Computed values

Crystal; Symmetry; Functional; Density of states within about 0.2 eV of the Fermi level [states/eV per atom]
hexagonal dinickel germanide; P6₃/mmc; LDA; 0.634